Li2Pd3B (No. 212), crystal structure from r2SCAN by PBEsol + Boltzmann transport with a constant mean free path (remark: not checked against measurements) -> transverse ordinary magnetoresistance Δρ/ρ0 (three-axis mean, B × mean free path = 100 T·nm) 3.5 %, transverse ordinary magnetoresistance Δρ/ρ0 (three-axis mean, B × mean free path = 1000 T·nm) 110 %, longitudinal Lorentz-force magnetoresistance Δρ/ρ0 (three-axis mean, B × mean free path = 100 T nm) 1.7 %, longitudinal Lorentz-force magnetoresistance Δρ/ρ0 (three-axis mean, B × mean free path = 1000 T nm) 24 %
amorphous SiO2 between Mo(110) electrodes with 1.8 more O per nm², O atom (bonded to 1 Si at 1.65 Å and 3 Mo at 2.17 to 2.44 Å; 1.5 Å into the amorphous SiO2 from the electrode's outer plane) in a stack by LAK ΔSCF on r2SCAN geometries (remark: atoms' shifts narrowly missed their lab check; one small model of the interface; the stack has a lower, rebuilt form; the oxide's binding energies are probably too high) -> O 1s binding energy relative to the Fermi level, calibrated to one measured line 531.60 eV
low-density a-InGaZnO4 (ρ = 5.53 g/cm³), O atom (bonded to 4 In at 2.16 to 2.41 Å), no defects, quench #2 by r2SCAN with semicore states (remark: such values missed their lab check; a learned potential made the glass) -> ¹⁷O NMR quadrupolar coupling parameter C_Q -1.76 MHz
Ti-site-substituted SrTiO3 in the perovskite structure (6 Zr per 8 f.u.), SG P21, 1 SQS cell, unstressed, pc axes a ≤ b ≤ c by DFT-PBEsol (remark: the same calculation in r2SCAN+rVV10 missed its lab check; the cell is polar, so this may be a frozen ferroelectric's response; omits the quantum motion that keeps real SrTiO3 non-polar) -> soft-mode wavenumber along a 101 cm^-1, soft-mode wavenumber along b 118 cm^-1, frequency of the soft mode polarized along c 81 cm^-1, proportion of the ionic dielectric response along a arising from the soft phonon 0.15, ratio of the soft-mode dielectric strength to the ionic permittivity along b 0.12, soft-mode dielectric strength normalised to the sum over all polar phonons (E ∥ c) 0.11
the reaction Al(CH3)2Cl2* → Al(CH3)2Cl* + Cl* on Al/Co-terminated CoAl(110) by harmonic transition-state theory on RPBE//rev-vdW-DF2 (remark: a bond is so stretched that an adsorbate may be little more than its pieces; a pose with a barely broken bond is lower) -> log10 kf(200 °C) in s⁻¹ 11.0, log10 kf(300 °C) in s⁻¹ 11.4, log10 kf(400 °C) in s⁻¹ 11.6
Al (Fm-3m), jump of one solute Ge atom into a neighboring Al vacancy, 2.83 Å jump with fractional vector 0, 0.5, 0.5 by r2SCAN + a wind-force scattering model (remark: this method missed its lab check) -> electron-wind coefficient K = Z*_wind ρ for current along the jump (negative for a push along the electron flow) -292 μΩ cm
gaseous AsCl2(NEt2), name: dichloro(diethylamino)arsine by PBE0-D3(BJ)//ωB97X-D3(BJ) (remark: not checked against measurements; the ion is at best metastable) -> first adiabatic ionization energy 8.07 eV
gas-phase dissociative electron attachment e⁻ + WO2H(OiPr) → WO2(OiPr)⁻ + H by ωB97M-V//ωB97X-D3(BJ) (remark: not checked against measurements) -> 0 K thermochemical threshold energy 1.36 eV
short-circuited Ag(111)/Hf0.5Zr0.5O2(111)/Ag(111) capacitor with the film in the ferroelectric Pca2_1 phase, 6 cation planes in the ordered alloy film, lattice mismatch taken up by straining the fcc silver, sharp-interface monodomain model, polarization relative to the cubic fluorite parent by r2SCAN+rVV10 (remark: the same calculation in HSE06 missed its lab check; the electrode is strained by up to 6.6%; an electrode reconstructed) -> electron injection barrier at the electrode from which the polarization points away 1.65 eV, φBn at the interface where P points from the film into the electrode 0.97 eV, hole injection barrier at the electrode from which the polarization points away 2.93 eV, hole barrier height for polarization directed toward the interface 3.61 eV
polar orthorhombic (Pca21) Hf0.5Zr0.5O2 with Ce on 6.25% of the cation sites, (001) film at -3% biaxial strain, one quasi-random Hf15Zr15Ce2O64 cell, single domain, axis 1 the long one and 3 along the polarization as counted from fluorite by DFT-PBEsol (remark: not checked against measurements) -> elastic tensor component C44 87 GPa, elastic tensor component C55 97 GPa, elastic tensor component C66 145 GPa
amorphous Al2O3 with 7.2 F atoms/nm², C atom (bonded to 2 H, O and C) of intact adsorbed EtOH, θ = 0.90 nm⁻² by HSE06 ΔSCF on r2SCAN+rVV10 geometries (remark: its lab check passed, but had no case like this; one small patch, and a learned potential made the glass; the surface is metastable, as it has a lower form) -> BE(C 1s) relative to E_vac of the surface prior to adsorption (single-line experimental calibration) 293.63 eV
TiSi2 (No. 70), Co substitutional on Si (Co_Si), element-rich limits at μi = μi(pure element) or where a vacancy formation energy reaches zero, other compounds neglected by PBEsol on r2SCAN geometries (remark: not checked against measurements) -> solution energy of Co under Ti-rich conditions, relative to bulk Co 0.63 eV, solution energy of Co under Si-rich conditions, relative to bulk Co 1.63 eV